DFT results

Task: estimate the PBE+D3(BJ) result for trigonal ZrSnS3Se [P3m1].
Answer: heat of formation -1.04 eV/atom

Task: estimate the MACE-MPA-0+D3(BJ) (machine-learned potential) result for orthorhombic ScPb2BiO6 [Imm2].
Answer: heat of formation -1.84 eV/atom